Computed values

Compound	Symmetry	System	measured	Method	Result
AsBe36C36N71	Fmm2, No. 42	-	-	DFT (r2SCAN)	density 2.19 g/cm³; energy above competing phases 85 meV/atom; cohesive energy 5.73 eV/atom
CdEu3O	Pm-3m, No. 221	-	-	DFT (r2SCAN)	density 7.66 g/cm³; energy above competing phases 0 meV/atom; cohesive energy 3.50 eV/atom; states at Fermi level 1.29 per eV per atom
Zr2Co2Pb	P4/mbm	-	-	DFT (r2SCAN)	density 9.41 g/cm³; energy above competing phases 37 meV/atom; cohesive energy 4.99 eV/atom; states at Fermi level 0.27 per eV per atom
W4Mo5	I4/mmm	-	-	DFT (r2SCAN)	density 14.24 g/cm³; energy above competing phases 10 meV/atom; cohesive energy 6.67 eV/atom; states at Fermi level 0.44 per eV per atom
Nb5V3S20	Cm	-	-	r²SCAN+rVV10	density 3.89 g/cm³; energy above competing phases -1 meV/atom; cohesive energy 4.98 eV/atom; states at Fermi level 0.08 per eV per atom
B6Ge2O16Sr3	P-1, No. 2	-	-	DFT (r2SCAN)	density 4.10 g/cm³; energy above competing phases -8 meV/atom; cohesive energy 6.24 eV/atom
C3Nb2Zr	P-3m1, No. 164	-	-	DFT (r2SCAN)	density 7.34 g/cm³; energy above competing phases 5 meV/atom; cohesive energy 7.68 eV/atom; states at Fermi level 0.27 per eV per atom
Ga2MgN4Sn	Pc, No. 7	-	-	r²SCAN+rVV10	density 5.62 g/cm³; energy above competing phases 14 meV/atom; cohesive energy 4.42 eV/atom
Ir6MnRe	P4/mmm, No. 123	-	-	DFT (r2SCAN)	density 20.45 g/cm³; energy above competing phases -16 meV/atom; cohesive energy 6.93 eV/atom; states at Fermi level 0.61 per eV per atom
antiperovskite Co3NPd	-	-	-	DFT (r2SCAN)	density 9.06 g/cm³; energy above competing phases -8 meV/atom; cohesive energy 4.63 eV/atom; states at Fermi level 0.77 per eV per atom
Ba2S3Zn	Pnma, No. 62	-	density = 4.5 g/cm³ (orthorhombic, experimental)	r²SCAN+rVV10	density 4.58 g/cm³; energy above competing phases -24 meV/atom
Al24ScTi7	P4/mmm, No. 123	-	-	DFT (r2SCAN)	density 3.36 g/cm³; energy above competing phases 26 meV/atom; cohesive energy 4.26 eV/atom; states at Fermi level 0.42 per eV per atom
FIn32P31	P-43m, No. 215	-	-	r²SCAN+rVV10	density 4.76 g/cm³
Cs4IrO4	C2/m, No. 12	-	-	r²SCAN+rVV10	density 6.07 g/cm³; energy above competing phases -74 meV/atom; cohesive energy 3.84 eV/atom
Bi2OSr4	I4/mmm, No. 139	-	-	r²SCAN+rVV10	density 5.97 g/cm³; energy above competing phases -72 meV/atom; cohesive energy 3.98 eV/atom
MgN27Sc18Y8	P-3m1, No. 164	-	-	r²SCANh	density 4.81 g/cm³; energy above competing phases 71 meV/atom
Ag2PbSe2S	Cmc21	-	-	r²SCAN+rVV10	density 6.25 g/cm³; energy above competing phases 164 meV/atom; cohesive energy 3.12 eV/atom
B8P8PtSi15	C2, No. 5	-	-	DFT (r2SCAN)	density 3.23 g/cm³; energy above competing phases 118 meV/atom; cohesive energy 4.92 eV/atom; states at Fermi level 0.14 per eV per atom
MnPdTe4	C2/m	-	-	DFT (r2SCAN)	density 7.10 g/cm³; energy above competing phases 25 meV/atom; cohesive energy 3.08 eV/atom; states at Fermi level 0.40 per eV per atom
Ba2Br6Mg	P2_1/c, No. 14	-	-	r²SCAN+rVV10	density 4.49 g/cm³; energy above competing phases 7 meV/atom; cohesive energy 3.95 eV/atom
Sr2ZnWO6	P21/c	-	-	DFT (r2SCAN)	density 6.91 g/cm³; energy above competing phases -13 meV/atom; cohesive energy 5.70 eV/atom
Cr2O11Te4	P2_1/c, No. 14	-	-	r²SCAN+U	density 5.10 g/cm³; energy above competing phases -3 meV/atom
B1 ScSe	-	without spin polarization	-	DFT (r2SCAN)	density 5.06 g/cm³; cohesive energy 5.08 eV/atom; states at Fermi level 0.599 per eV per atom
ZrNiGe2	P4/nmm	-	-	DFT (r2SCAN)	density 7.58 g/cm³; energy above competing phases 48 meV/atom; cohesive energy 5.11 eV/atom; states at Fermi level 0.55 per eV per atom
N2SeZr2	P6_3/mmc, No. 194	-	-	DFT (r2SCAN)	density 6.27 g/cm³; energy above competing phases -155 meV/atom; cohesive energy 6.59 eV/atom
Mg3O6Te	R-3, No. 148	-	density = 4.47 g/cm³ (rhombohedral Mg3O6Te type, X-ray density)	r²SCAN+rVV10	density 4.50 g/cm³; energy above competing phases -46 meV/atom; cohesive energy 4.90 eV/atom
HfPd6Ta	P6_3/mmc, No. 194	-	-	DFT (r2SCAN)	density 13.37 g/cm³; energy above competing phases 29 meV/atom; cohesive energy 5.52 eV/atom; states at Fermi level 0.30 per eV per atom
Sc5S2	C2/c	-	-	DFT (LDA)	density 3.67 g/cm³; energy above competing phases 58 meV/atom; states at Fermi level 0.96 per eV per atom
MoNiP3W	C2/m, No. 12	-	-	DFT (r2SCAN)	density 8.53 g/cm³; energy above competing phases 65 meV/atom; cohesive energy 5.24 eV/atom; states at Fermi level 0.41 per eV per atom
defect chalcopyrite Al2Se4Zn	-	-	density = 4.37 g/cm³ (chalcopyrite type)	DFT (r2SCAN)	density 4.28 g/cm³; energy above competing phases -30 meV/atom; cohesive energy 3.68 eV/atom
IrTi2Zn	Fm-3m, No. 225	without spin polarization	-	DFT (r2SCAN)	density 9.74 g/cm³; cohesive energy 5.05 eV/atom; states at Fermi level 0.918 per eV per atom
As4BaMg6O17	R-3m, No. 166	-	-	DFT (r2SCAN)	density 4.27 g/cm³; energy above competing phases 154 meV/atom; cohesive energy 4.74 eV/atom